Crystal  Symmetry  System  Functional  Remark  Result
monoclinic Ga2O3  -  aluminum-on-gallium substitution paired with interstitial oxygen, net charge +1, Ga and O sites with coordination numbers 6 and 3 respectively, defect symmetry C1  HSE06 at r2SCAN's lattice  -  O-O bond distance at the defect site 1.298 Å; mean Al–O distance (defect Al to 4 O neighbours) 1.880 Å
o-HfO2  Pca21  titanium-on-hafnium substitution paired with interstitial oxygen, q = 0, 3-coordinate O site, point group C1  HSE06 at r2SCAN's lattice  the structure may be metastable in r2SCAN  O-O bond distance at the defect site 1.410 Å
cubic Y2O3  Ia-3  germanium-on-yttrium substitution paired with interstitial oxygen, defect charge +2, C1 point symmetry  HSE06 at r2SCAN's lattice  -  O-O bond distance at the defect site 1.432 Å
A-La2O3  -  interstitial oxygen paired with interstitial oxygen, q = -2, 6-coordinate O site, point group C1  PBEsol at r2SCAN's lattice  -  shortest O–O bond length at the defect (70-site supercell, single k-point) 1.457 Å; ⟨d(O–La)⟩ over 3 neighbours for the defect's O nearest to La (70-site supercell, one k-point) 2.573 Å